Computed values

crystal; space group; functional; volume [Å³ per atom]
CrFeB2; Pmc21; PBEsol; 8.1
ordered Na0.75Li0.25H; No. 221; PET-MAD-S 1.6+D3(BJ) (machine-learned potential); 11.9